First-principles data

Na3ScI6 [Fm-3m] (1.5 GPa) was studied in PBE, where its cell parameter a equals 11.59 Å, its crystal density equals 3.732 g/cm^3, its mean NN distance equals 3.097 Å, its minimum first-shell distance around Na equals 2.967 Å, its d_max from Na to its first coordination shell equals 4.099 Å and its dilatation ΔV/V equals -8.354 %.
Au4C3 [R-3m] was studied in PBE+D3(BJ), where its cell parameter a equals 3.225 Å, its length of lattice vector c equals 33.42 Å, its crystal density equals 13.63 g/cm^3 and its mean NN distance equals 2.102 Å.
In3GaTe2Se2 [F222] (ε_biax = -1.5% in the (010) plane) was studied in PBE, where its cell parameter a equals 6.948 Å, its lattice constant b equals 11.81 Å, its length of lattice vector c equals 11.62 Å, its crystal density equals 5.759 g/cm^3, its mean NN distance equals 2.905 Å and its minimum first-shell distance around In equals 2.656 Å.
ZnSnO2 [P4mm] was studied in PBE+D3(BJ), where its cell parameter a equals 3.872 Å, its length of lattice vector c equals 4.452 Å, its crystal density equals 5.374 g/cm^3, its mean NN distance equals 2.069 Å, its minimum first-shell distance around O equals 2.017 Å and its d_max from O to its first coordination shell equals 2.228 Å.
MoReS2Te2 [P-6m2] was studied in PBE+D3(BJ), where its cell parameter a equals 3.244 Å, its length of lattice vector c equals 12.96 Å, its crystal density equals 8.457 g/cm^3 and its mean NN distance equals 2.563 Å.
Within rev-vdW-DF2, Al3B5N8 [Imm2] is found to have a cell parameter a of 2.703 Å, a lattice constant b of 24.81 Å, a length of lattice vector c of 4.849 Å, a crystal density of 2.524 g/cm^3, a mean NN distance of 1.523 Å and a minimum first-shell distance around N of 1.376 Å.
Nd2GaScO6 [P4/mmm] (10 GPa) was studied in LDA, where its cell parameter a equals 3.840 Å, its length of lattice vector c equals 7.572 Å, its crystal density equals 7.423 g/cm^3, its mean NN distance equals 2.040 Å and its average of the 12 shortest interatomic distances from the Nd site equals 2.703 Å.
CaCo2SnO6 [R32] (6 GPa) was studied in PBEsol, where its cell parameter a equals 5.229 Å, its length of lattice vector c equals 12.06 Å, its crystal density equals 6.502 g/cm^3, its mean NN distance equals 1.924 Å, its minimum first-shell distance around Sn equals 2.059 Å and its d_max from Sn to its first coordination shell equals 2.059 Å.
Within PBEsol, Ca3Ag3P2As [P-6] (uniaxial strain ε = -2% along [1-100]) is found to have a cell parameter a of 6.891 Å, a length of lattice vector c of 4.197 Å, a crystal density of 5.519 g/cm^3, a mean NN distance of 2.712 Å, a minimum first-shell distance around Ag of 2.595 Å and a d_max from Ag to its first coordination shell of 3.326 Å.
NaCl-type LiI (2 GPa) was studied in PBE, where its cell parameter a equals 5.857 Å, its crystal density equals 4.426 g/cm^3, its mean NN distance equals 2.928 Å, its minimum first-shell distance around I equals 2.928 Å, its d_max from I to its first coordination shell equals 2.928 Å and its dilatation ΔV/V equals -7.966 %. Experimentally, LiI (Fm-3m) at ambient pressure has a density of 4.061 g/cm³ (single crystal, 298 K). Experimentally, LiI (NaCl structure, Fm-3m) at ambient pressure has a = 6.012 Å (298 K).
Fe2CoPd3Ni2 [Pmmm] (ε_biax = -1.5% in the (100) plane) was studied in LDA, where its cell parameter a equals 3.639 Å, its lattice constant b equals 3.651 Å, its length of lattice vector c equals 7.124 Å, its crystal density equals 10.65 g/cm^3, its mean NN distance equals 2.507 Å and its minimum first-shell distance around Pd equals 2.499 Å.
Within PBE, Ta3CN2 [Amm2] is found to have a cell parameter a of 2.935 Å, a lattice constant b of 9.233 Å, a length of lattice vector c of 5.222 Å, a crystal density of 13.68 g/cm^3, a mean NN distance of 2.103 Å and a minimum first-shell distance around Ta of 2.050 Å.
Chevrel-phase Mo6InSe8 [R-3] (-1% biaxial strain in the (0001) plane) was studied in PBEsol, where its cell parameter a equals 9.336 Å, its length of lattice vector c equals 12.00 Å, its crystal density equals 7.274 g/cm^3, its mean NN distance equals 2.548 Å, its minimum first-shell distance around Se equals 2.498 Å and its d_max from Se to its first coordination shell equals 2.681 Å.
A sheet of W2Se3Te (+1.5% uniaxial strain in its plane, at right angles to a shortest lattice vector) was studied in PBEsol, where its cell parameter a equals 3.316 Å, its lattice constant b equals 5.831 Å, its mean NN distance equals 2.557 Å, its vertical distance between the top and bottom atoms equals 3.538 Å, its minimum first-shell distance around W equals 2.526 Å and its d_max from W to its first coordination shell equals 2.711 Å.
Within PBE, GaAl2Sb3 [P3m1] (+2.4% uniaxial strain along [0001]) is found to have a cell parameter a of 4.387 Å, a length of lattice vector c of 11.02 Å, a crystal density of 4.419 g/cm^3, a mean NN distance of 2.702 Å, a minimum first-shell distance around Ga of 2.702 Å and a d_max from Ga to its first coordination shell of 2.728 Å.
WMoO6 [Pmm2] (uniaxial strain ε = +0.75% along [001]) was studied in PBEsol, where its cell parameter a equals 3.762 Å, its lattice constant b equals 7.479 Å, its length of lattice vector c equals 3.982 Å, its crystal density equals 5.569 g/cm^3, its mean NN distance equals 1.816 Å and its minimum first-shell distance around W equals 1.762 Å.